Simulation summary

formula, symmetry, functional, result
Mo5Sb4, I4/m, r2SCAN, ρ 9.000 g/cc; average nearest-neighbour interatomic distance 2.703 Å; cell length a 10.16 Å; c-axis length 3.457 Å; d_avg (Mo site to first-shell neighbours) 2.874 Å
Sb2TeO6, Ccce, HSE06, ρ 6.397 g/cc; average nearest-neighbour interatomic distance 2.000 Å; cell length a 5.504 Å; cell length b 15.93 Å; c-axis length 5.530 Å; average distance from the Te site to its 4 nearest neighbors 1.828 Å
KGe6, Cmcm, r2SCAN, ρ 4.870 g/cc; average nearest-neighbour interatomic distance 2.627 Å; cell length a 4.123 Å; cell length b 11.87 Å; c-axis length 13.24 Å; average distance from the K site to its 14 nearest neighbors 3.518 Å
TiWMoCo, Imm2, r2SCAN, ρ 10.87 g/cc; average nearest-neighbour interatomic distance 2.653 Å; cell length a 3.124 Å; cell length b 4.303 Å; c-axis length 8.785 Å; average distance from the W site to its 14 nearest neighbors 2.855 Å